First-principles data

When a slab model of the orthorhombic Pca21 HfO2 (110) surface (free-standing, 8 cation layers) (polarization along c, NH3 adsorbed on both sides, 1 per side per 36 Å² surface cell) is calculated with r²SCAN+rVV10 (remark: not checked against measurements), the ECN of cation layer 1 from each surface, averaged over the two sides is 5.9, the ECN of cation layer 2 from each surface, averaged over the two sides is 6.55, the ECN of cation layer 3 from each surface, averaged over the two sides is 6.8 and the ECN of cation layer 4 from each surface, averaged over the two sides is 6.8.